First-principles data

HfPtGe (Pnma) was studied in r²SCAN, where its plasma frequency equals 0.94 eV, its rms Fermi velocity equals 3.61 ×10⁵ m/s, its resistivity times mean free path equals 208 ×10⁻¹⁶ Ω m², its lowest plasma frequency equals 0.82 eV, its highest plasma frequency equals 1.13 eV and its resistivity times mean free path along best axis equals 143 ×10⁻¹⁶ Ω m².